When cyclo[C(CH2CH3)CH(O)CHCHCH](ads) on Rh(100) is calculated with RPBE//rev-vdW-DF2 (remark: the same calculation in rev-vdW-DF2 missed its lab check), the ΔE_f (vs. CH4(g), H2O(g), H2(g)) is 8.24 eV.
When CH3CHOH on Ru(0001) with 9.8 preadsorbed O atoms per nm² (1.02 nm² of surface per periodic cell) is calculated with r2SCAN+rVV10//rev-vdW-DF2 (remark: the same calculation in rev-vdW-DF2 missed its lab check on clean surfaces), the ΔE_f (vs. CH4(g), H2O(g), H2(g)) is 1.47 eV and the ΔΔE_ads vs. clean surface (positive = weaker binding) is 0.23 eV.